Computed values

- AuAl2 [Fm-3m], Al on Au's site: r2SCAN + dilute-defect thermodynamics (remark: not checked against measurements) low-temperature effective formation energy at exact stoichiometry 1.39 eV
- Pt-Al compound PtAl2 [Fm-3m, #225], aluminum vacancy: r2SCAN + dilute-defect thermodynamics (remark: not checked against measurements) low-temperature effective formation energy at exact stoichiometry 2.05 eV
- nickel silicide Ni3Si [Pm-3m, #221], silicon-on-nickel antisite defect: RPBE + dilute-defect thermodynamics (remark: not checked against measurements) low-temperature effective formation energy at exact stoichiometry 1.08 eV
- Hf2Si [I4/mcm], Hf vacancy: RPBE + dilute-defect thermodynamics (remark: not checked against measurements) low-temperature effective formation energy at exact stoichiometry 3.61 eV